Computed values

PBE+D3(BJ) predicts that C_i[0] in C1 I1 Y1 (space group C2/m, No. 12) (supercell size: 24 atoms, reference: pure elements) has a formation energy of 1.9 eV.
PBEsol gives Vac_In[0] (next to 1 As and 3 P) in As1 In3 P2 (space group P3m1, No. 156) (supercell size: 24 atoms, reference: pure elements) (remark: doubtful) a formation energy of 3.8 eV.
PET-OMAD-S (machine-learned potential) predicts that the C1 N2 Nb1 W2(100) surface (space group C2, No. 5) (9.1 Å thin film) has a surface energy of 3.1 J/m2.
PET-OMat-S+D3(BJ) (machine-learned potential) predicts that an ultrathin sheet of 3R-MoSSe (2 layers thick) has a cleavage energy of 0.6 J/m2.
PBEsol gives P_B[0] (next to 5 B and 1 P) in boron subphosphide (space group R-3m, No. 166) (28-atom cell, P-rich growth conditions) a formation energy of 4.6 eV.
PBEsol predicts that Cd_Bi (6-fold site) in Bi2 Fe1 La1 O6 (space group R3, No. 146) (sublattice concentration 1/6) (remark: doubtful) has a substitution energy of 0.3 eV.
PBE gives Va_O[0] (2-fold site) in bismuth vanadate (space group Pbcn, No. 60) (supercell of 48 atoms) a net spin moment of the cell of 2 μB and a largest spin moment on one atom of 0.638 μB.
LDA predicts that the bismuth oxyselenide(101) surface (space group I4/mmm, No. 139) (11.0 Å thin film) has an ionization potential of 4.8 eV. Measurements on Bi2O2Se (I4/mmm) find an ionisation energy of 5.1 eV (n-type, valence band level).
LDA predicts that Fe_Sn in Pt1 Se4 Sn1 (space group P-3m1, No. 164) (sublattice concentration 1/4) (remark: doubtful: it includes the strain energy of another functional's geometry) has a substitution energy of -0.3 eV.
PBE gives Cd1 Fe4 Ge1 O8 (space group F-43m, No. 216) a formation energy of -1.2 eV/atom.
PBE predicts that the As2 Ba1 Mn1 Nb1(100) surface (space group I-4m2, No. 119) (4.0 Å thin film) has a magnetic moment of 0.4 μB/atom.
rVV10 gives Br_Se (site 1 of 2) in alpha-gold monoselenide (sublattice concentration 1/12) a substitution energy of 0.0 eV.
LDA gives the Al1 As1 Ga1 P1(11-20) surface (space group P3m1, No. 156) (9.8 Å thin film) an ionization potential of 5.5 eV.
r2SCAN+D3(BJ) predicts that Sc_Al[0] in Al1 O6 Sc3 (space group R3, No. 146) (supercell of 40 atoms) has a calculated widest gap near the Fermi level of 4.957 eV and a calculated gap between filled and empty levels of 4.957 eV.
PBEsol gives the Hf1 Mo1 N2(11-20) surface (space group P-6m2, No. 187) (7.4 Å thin film) a surface energy of 1.8 J/m2.
r2SCAN+SOC gives Ge_P in Al4 N3 P1 (space group P3m1, No. 156) (sublattice concentration 1/4) a density of states within about 0.4 eV of the Fermi level of 0.097 states/eV per atom.